{"formula": "NiSb2", "sg": "Pnnm", "xc": "r2SCAN, from the optical spectrum", "plasma energy of the free electrons [eV]": 4.90}
{"formula": "PdVS2", "sg": "P63/mmc", "xc": "r2SCAN, from the optical spectrum", "plasma energy of the free electrons [eV]": 3.03}
{"formula": "Y3H2", "sg": "P63/mmc", "xc": "r2SCAN+rVV10, from the optical spectrum", "plasma energy of the free electrons [eV]": 2.79}
{"formula": "TlGeH", "sg": "P-3m1, trigonal", "xc": "r2SCAN+rVV10, from the optical spectrum", "plasma energy of the free electrons [eV]": 4.12}
{"formula": "Pd3Ge", "sg": "Pbam", "case": "wavelength: 800, thickness: 10", "xc": "r2SCAN, from the optical spectrum", "plasma energy of the free electrons [eV]": 3.05}
{"formula": "Ca6Tl5F2", "sg": "I4/mmm, tetragonal", "case": "wavelength: 633, thickness: 10", "xc": "r2SCAN+rVV10, from the optical spectrum", "plasma energy of the free electrons [eV]": 5.15}
{"formula": "NaSnF", "sg": "P4/mmm, tetragonal", "xc": "r2SCAN+rVV10, from the optical spectrum", "plasma energy of the free electrons [eV]": 6.54}
{"formula": "Pd2Sb", "sg": "Fm-3m, cubic", "xc": "r2SCAN, from the optical spectrum", "plasma energy of the free electrons [eV]": 7.18}
{"formula": "HfTe3", "sg": "C2/m", "xc": "r2SCAN, from the optical spectrum", "plasma energy of the free electrons [eV]": 5.01}
{"formula": "LiCaAl4", "sg": "F-43m, cubic", "xc": "r2SCAN, from the optical spectrum", "plasma energy of the free electrons [eV]": 6.59}
{"formula": "YAu2", "sg": "I4/mmm, tetragonal", "xc": "r2SCAN, from the optical spectrum", "plasma energy of the free electrons [eV]": 4.89}
{"formula": "YTe (yttrium monotelluride)", "sg": "Pm-3m, cubic", "case": "wavelength: 532, thickness: 10", "xc": "PBEsol, from the optical spectrum", "plasma energy of the free electrons [eV]": 4.31}